{"compound": "polar Pca2₁ phase of Hf0.5Zr0.5O2 with 6.25 cat.% Ca and compensating vacancies on 3.12% of O sites", "system": "(001) film, +2% biaxial strain, Hf15Zr15Ca2O62 SQS cell, homogeneous polarization switching via the tetragonal phase", "method": "HSE06 on r2SCAN+rVV10 geometries", "remark": "not checked against measurements; the tetragonal structure is distorted; the reversed state isn't stable", "barrier to reach the tetragonal phase [meV per formula unit]": 27.1}